DFT results

crystal; space group; case; theory; volume [Å³/atom]
Ba2Cu3As2O2; I4/mmm; -; GGA-PBEsol; 18
B2 AlCo; -; P = 2.5 GPa; EAM (force field); 13